Calculated properties

orthorhombic In5Y3 (Cmmm) / DFT-r2SCAN / density of electronic states at ε_F 0.44 per eV per atom
Zr5Si3S (P63/mcm) / DFT-r2SCAN / density of electronic states at ε_F 0.34 per eV per atom
orthorhombic In5Ag4Sr2 (Fmmm) / DFT-r2SCAN / density of electronic states at ε_F 0.36 per eV per atom
monoclinic Ti2Hf4C3Sb3 (C2/c) / DFT-r2SCAN / density of electronic states at ε_F 0.49 per eV per atom
YScMg4 (Immm) / DFT-r2SCAN / density of electronic states at ε_F 0.78 per eV per atom
hexagonal Al3Ga6Co2Ba (P6/mmm) / DFT-r2SCAN / density of electronic states at ε_F 0.12 per eV per atom
tetragonal CoFeZrGe2 (I-4m2) / DFT-r2SCAN / density of electronic states at ε_F 0.42 per eV per atom
monoclinic Bi4AgS7 (Cm) / r²SCAN+rVV10 / density of electronic states at ε_F 0.36 per eV per atom
Y2Fe17C3 (R-3m) / DFT-r2SCAN / density of electronic states at ε_F 0.52 per eV per atom
Hf2Ir6B (Fm-3m) / DFT-r2SCAN / density of electronic states at ε_F 0.34 per eV per atom
monoclinic Ga3Ir2Sc2 (C2/m) / DFT-r2SCAN / density of electronic states at ε_F 0.46 per eV per atom
orthorhombic Ag2Zr3Mg2 (Cmmm) / DFT-r2SCAN / density of electronic states at ε_F 0.62 per eV per atom
MgCo6As4 (P-6m2) / DFT-r2SCAN / density of electronic states at ε_F 0.31 per eV per atom
Mg4Zn3In (P4/mmm) / DFT-r2SCAN / density of electronic states at ε_F 0.35 per eV per atom
trigonal PbCs2As2S6 (P-3m1) / r²SCAN+rVV10 / density of electronic states at ε_F 0.031 per eV per atom
orthorhombic Ga2Cu2Sr3 (Pbcm) / DFT-r2SCAN / density of electronic states at ε_F 0.52 per eV per atom